1. first intermediate in the aqueous oxidation of the Ge-Si bond of Ge(SiH3)(OH)2-SiH3 (a cluster model of SiGe) by H2O2, 3 further explicit waters, etchant at 1 mol/L, multistep oxidation; at this point: with the bond whole: ωB97M-V/SMD//B3LYP-D4 Ge-Si WBO (bond to leaving group) 0.45, IAO charge on the central Ge atom 0.60 e, intrinsic atomic orbital (IAO) charge of the departing silicon 0.81 e
2. O2 molecule at an interstitial site in amorphous InGaZnO with an In:Ga:Zn ratio of 1:3:2, at a site beside a void where it rests at charge 0 as a triplet O2 molecule, with O bonded to no metal, and O bonded to no metal: HISS (remark: a learned potential made the glass; not checked against measurements, and a related check on crystals missed; one site in one model) effective U parameter (correlation energy) -0.18 eV
3. the reaction dmap* → CH3N(CH3)CH2C(CH3)O* + H* on Ni/Si-terminated NiSi(010) (axes b < a < c), dmap: 1-dimethylamino-2-propoxide: rev-vdW-DF2 (remark: the barrier may be too low, as DFT didn't follow the whole path) breaking C-H bond distance at the TS 1.68 Å, absolute value of the transition-state imaginary frequency, frozen slab 530 cm^-1, net adsorbate charge at the transition state from Bader analysis -1.05 e, zero-point vibrational energy correction to the forward reaction barrier -0.18 eV
4. the gas-phase oxidative addition Ni(CO)3 + SiH2Cl2 → Ni(SiH2Cl)Cl(CO)3: ωB97X-D3(BJ) entropy change from separated reactants to the transition state on the singlet potential energy surface at 298 K and 1 bar -170.3 J/(mol K), ZPE(TS) − ΣZPE(isolated reactants) for the singlet path 4.8 kJ mol⁻¹
5. IGZO (ZnInGaO4) in #160, Ga-site Ge (Ge_Ga), ordered model, charge +1, no free-carrier scattering, averaged over directions: PBEsol (partly with r²SCAN force constants) + T-matrix and Boltzmann transport (remark: the same calculation in r2SCAN missed its lab check on dopants that give free carriers; the defect's scattering is probably a little low; the real, disordered material conducts heat much less well) defect concentration for a 10% reduction in lattice thermal conductivity at 300 K 6.7e+20 per cm³
6. porous OSG (SiCOH) network of composition Si27C18O45H54 with three Si atoms for every two methyl groups, reaction Si-CH3 + H2 → Si-H + CH4 of one molecule with one Si-CH3 bond, at one 1.84 Å bond picked as typical, with the attacked Si bonded to 3 O and 1 C, and the leaving C to 3 H and 1 Si at angles of 111°, 111° and 112° to the bond, before the molecule comes: r²SCAN+rVV10 (remark: the glass is a bond-switching model) attacked-Si Bader charge 3.17 e, AIM charge on the departing carbon atom -0.77 e
7. hafnium zirconate (HfZrO4) in #7, Hf-site Cu (Cu_Hf), net spin 1 μB at charge -2 and 0 μB at charge -3: HISS (remark: this method missed its lab check) triple acceptor level (2-/3-) above Ev 4.60 eV, triple acceptor level (2-/3-) below Ec 1.90 eV
8. intermediate 2 of the Si(OH)3-NHSiF3 + HF reaction (Si–N cleavage, aqueous, silicon nitride cluster model), 3 further explicit waters, etchant at 1 mol/L, associative path; at this point: adduct: B3LYP-D4/C-PCM Si–N_LG distance (LG: leaving group) 2.186 Å, new-bond length d(Si–F) 1.668 Å, angle between the newly bound group and the leaving group at the reaction center 174 deg